a (110)-oriented V₄MoMn₅ surface (P4/mmm, tetragonal) (6.0 Å slab) was studied in r²SCAN (remark: doubtful), where its workfunction equals 4.8 eV.
A nanosheet of WMo₂S₆ (Cm, monoclinic) (2 monolayers) was studied in r²SCAN+D3(BJ), where its ⟨dNN⟩ equals 2.400 angstrom, its thickness d from the bottommost to the topmost atom equals 9.294 angstrom and its average interlayer distance d equals 6.183 angstrom.